Within DFT (r2SCAN), the Ba7 O32 Ti1 W8 (011) surface in P1, no. 1 (remark: may be polar) is found to have a surface energy γ of 0.53 J/m^2.
K2 Pd2 Sb1 in R-3m, no. 166 was studied in r²SCAN+rVV10, where its ρ_calc equals 3.73 g/cm^3, its energy relative to the most stable decomposition products equals 81 meV atom⁻¹ and its cohesive energy Ec equals 3.05 eV/atom.
Within BEEF-vdW, on RPBE's structures, the Co2 Nb3 Si1 (111) surface in Fd-3m, no. 227 (slab: large) is found to have an E_ads(H) from BEEF-vdW of -1.14 eV.
Sc3Ni6Zn2 in Im-3m was studied in r²SCAN+rVV10, where its volume equals 14.0 A^3/atom.
the Ge1 Si1 Ta1 (11-21) surface in P3212, no. 153 was studied in DFT (r2SCAN), where its surface energy γ equals 1.72 J/m^2.
Ca1 F6 Ge1 in R-3, no. 148 was studied in DFT (r2SCAN), where its bulk modulus equals 12 GPa.
Within r²SCANh, As1 Sc1 Te1 in Pnma, no. 62 is found to have a calculated lowest direct bandgap of 0.63 eV, a calculated band gap including spin-orbit coupling of 0.53 eV, a ρ_calc of 6.11 g/cm^3 and an energy relative to the most stable decomposition products of 66 meV atom⁻¹.
Within r²SCAN+rVV10, In1 Ti2 V1 in Cmcm, no. 63 is found to have a volume of 17.4 A^3/atom.
Fe3 Ni1 Si1 in R3m, no. 160 (elements: metals) was studied in DFT (r2SCAN), where its minimum site-exchange energy of two unlike atoms equals -0.57 eV.
Within r²SCAN+U+rVV10 (on a learned potential's structures, which DFT didn't relax again where its forces were small, with any size correction from that potential's own relaxations), inverse spinel nickel ferrite in Imma, no. 74 (remark: here with no correction for the supercell's size) is found to have an activation energy for oxygen migration by the vacancy mechanism along the most favourable path of 0.91 eV.
Cu6 Ge1 Zn1 in Pmm2, no. 25 was studied in DFT (r2SCAN), where its calculated band-gap energy equals 0.00 eV.
Within DFT (r2SCAN), the (110) surface of Ba2YMoO6 in Fm-3m is found to have a surface energy γ of 1.26 J/m^2.
Ca1 O5 Si1 V1 in P21/c, no. 14 was studied in r²SCANh, where its calculated band-gap energy equals 2.03 eV.
LaIr4In6 in I-42m was studied in DFT (r2SCAN), where its volume equals 21.9 A^3/atom.
UAl3 (uranium trialuminide) in Pm-3m, no. 221 was studied in DFT (r2SCAN), where its average formation energy E_f for a vacancy set equals 2.18 eV.
The (111) surface of Nd2CuSn6 in Cmmm was studied in DFT (r2SCAN), where its work function Φ equals 3.78 eV.
hexagonal tungsten disilicide was studied in r²SCAN+rVV10, where its shear modulus G equals 169 GPa and its Young's modulus equals 410 GPa. Experiment gives WSi2 (I4/mmm) a shear modulus of 204 GPa and a Young's modulus of 468 GPa.
Within DFT (r2SCAN), KLaSiO4 in Pnma is found to have a net magnetization of 0.00 Bohr magnetons per atom.
Within DFT (PBEsol), Ce1 Co1 Ge1 in P4/nmm, no. 129 is found to have a calculated band-gap energy of 0.00 eV.
the Ga3 Pt2 (01-11) surface in P-3m1, no. 164 was studied in RPBE (remark: on (01−11), next to Ga, at a higher saddle than the lowest, with the bond at 1.36 Å), where its RPBE transition-state energy for O2 dissociation equals 0.07 eV.
Within r²SCAN+rVV10, Ag1 Lu1 S2 in I41/amd, no. 141 is found to have a net magnetization of 0.00 Bohr magnetons per atom.
the Ga7 Mn1 O28 Si8 (11-1) surface in P1, no. 1 was studied in DFT (r2SCAN), where its surface energy γ equals 1.19 J/m^2.
BaAu2Se2 in I41/amd was studied in DFT (r2SCAN), where its enthalpy of formation equals -1.02 eV/atom.
Within DFT (PBEsol), L12 YPd3 in Pm-3m, no. 221 is found to have a shear modulus G of 57 GPa and a Young's modulus of 151 GPa.
Within DFT (PBEsol), Mo2Co3Si Laves phase is found to have an enthalpy of formation of -0.37 eV/atom.
Mn5Si3-type Y5Si3 (ion: Y, by: vacancy, directions: 1) was studied in a learned potential (on structures that it relaxed and DFT didn't), where its diffusion barrier of yttrium vacancies along the easiest route, computed with a machine-learning force field (MLFF) equals 1.31 eV.
Within DFT (r2SCAN), a neutral Se vacancy defect (v_{Se}) in Pd1 Se4 Y5 in C2/m, no. 12 (selenium chemical potential at its upper limit) is found to have an E_f of 4.60 eV.
Within DFT (r2SCAN), Cu3Au-type Pt3Sn is found to have a ρ_calc of 17.91 g/cm^3, an energy relative to the most stable decomposition products of -48 meV atom⁻¹, a cohesive energy Ec of 5.44 eV/atom and a N(EF) of 0.30 per eV per atom.
Within DFT (r2SCAN), the Ag2 Ge1 Hg1 S2 Te2 (010) surface in P1, no. 1 is found to have a surface energy γ of 0.25 J/m^2.
Within r²SCAN+rVV10, the Ca35 N12 Te18 W1 (1-20) surface in P1, no. 1 (remark: may be polar) is found to have a surface energy γ of 0.74 J/m^2.
N1 P3 Sr6 in R-3, no. 148 was studied in an optimally tuned hybrid with spin-orbit coupling, where its calculated band-gap energy equals 1.82 eV.
Within the study of doping limits (r²SCAN, against HSE06's band edges), Cu2CdSnTe3S in Cm is found to have a depth of the n-type pinning level below the bottom of the conduction band of 0.17 eV and a p-type doping limit above the VBM of 0.03 eV.